DFT results

## orthorhombic YZn4Si2 (No. 65)
r²SCAN results
width of hyperbolic range: 0.00 eV
mean interband ε2 from 800 to 2500 nm: 48

## orthorhombic Y2Au3In (No. 69)
r²SCAN results
width of hyperbolic range: 0.00 eV
mean interband ε2 from 800 to 2500 nm: 36